First-principles data

* YBiO2F2 (space group P-4m2), neutral Bi vacancy, 24-atom cell: DD-RSH-CAM calculated widest gap near the Fermi level 2.795 eV, net spin moment of the cell 1 μB, largest spin moment on one atom 0.104 μB
* Ba3Sr5Ti8O24 (space group P4/mmm), neutral Ti-on-Sr antisite (site 2 of 4), 40-atom cell: B3LYP net spin moment of the cell 2 μB, largest spin moment on one atom 1.734 μB
* W5RuPt4 (space group P4/mmm, tetragonal): DFT (r2SCAN) volume 15 Å³ per atom
* Zn2GaPN4 (space group I-4), (100) surface, 8.9 Å film: DFT (LDA) ionization energy 6.5 eV
* Pb3Zr2TiO9 (space group P3m1, trigonal), neutral missing oxygen atom (next to 1 Ti and 1 Zr), 30-atom cell, from the pure elements: DFT-PBEsol formation energy 4.8 eV
* CaCu2Al (space group R-3m): DFT-PBEsol elastic Debye temperature 353.7 K
* NaMg2AlS4 (space group I-42m, tetragonal), (100) surface, 9.0 Å film: BLYP (remark: doubtful: it includes the strain energy of another functional's geometry) surface energy 0.7 J/m²
* Hf2TiMo3N6 (space group P1, triclinic), neutral missing hafnium atom (site 2 of 2), 36-atom cell: r2SCAN+SOC density of states within about 0.4 eV of the Fermi level 0.353 states/eV per atom
* SrAl2Se4 (space group Cccm), In substituting for Al, 1 in 16: MACE-MPA-0 (machine-learned potential) substitution energy 1.1 eV
* Y3PdIn2Al3 (space group P-62m, hexagonal): DFT (r2SCAN) calculated band gap 0.0 eV
* CuInHf2O6 (space group R3, rhombohedral), neutral hafnium interstitial, 70-atom cell, from the pure elements: vdW-DF-cx (remark: doubtful: it includes the strain energy of another functional's geometry) formation energy 0.1 eV
* ZrNbTiGe2 (space group Cmmm, orthorhombic): SevenNet-0 (machine-learned potential) shear modulus (Hill average) 41.25 GPa, Young's modulus (Hill average) 113.0 GPa, highest zone-centre vibration of the computed cell 251.2 cm⁻¹, energy of mixing from Zr2TiGe2 and Nb2TiGe2 in the P4/mbm structure -0.845 meV/atom, Poisson's ratio (Hill average) 0.369, longitudinal speed of sound in a polycrystal 5.332 km/s